Computed values

monoclinic (NO)(PF6) [P2_1, #4] was studied in r2SCAN+rVV10, where its shear modulus μ equals 9 GPa and its modulus of elasticity equals 24 GPa.